Calculated properties

MgFeSn in No. 129, spins up-down-up-down / r2SCAN / theoretical band gap 0.00 eV
RbKNaSb in No. 187 / LDA / theoretical band gap 0.25 eV
PdIn in No. 191 / MS2 / theoretical band gap 0.00 eV [expt.: PdIn (B2, Pm-3m): band gap = 0 eV (a metal, no gap)]
EuOBr in P4/nmm, +2.4% uniaxial strain along [001], other dimensions held / MGGAC / theoretical band gap 0.35 eV
germanium disulfide in No. 122, -1.5% uniaxial strain along [001] / HSE06 / theoretical band gap 3.80 eV [expt.: unstrained GeS2 (phase not stated): band gap = 3.4 eV]
InAlB₂P₄ in No. 156 / HSE06 / theoretical band gap 0.46 eV
Rb₂CdPb in No. 63 / HSE06 / theoretical band gap 0.32 eV
In₁₂C₂P₃N in No. 1, -1.2% biaxial strain in the (001) plane / HSE03 / theoretical band gap 0.00 eV
TaW2Ga in Ama2, on the lattice of TaW2Sn / AM05 / theoretical band gap 0.00 eV
palladium diselenide in No. 58, on the lattice of NiSe2 / HSE06 / theoretical band gap 0.00 eV [expt.: PdSe2 (orthorhombic, Pbca): band gap = 0.4 eV (polycrystal, thermal gap, p-type)]
VZr₄S₆Se₄ in No. 156 / HISS / theoretical band gap 0.00 eV
CdHfO3 in R-3, on the lattice of CaHfO3 / HSE06 / theoretical band gap 4.53 eV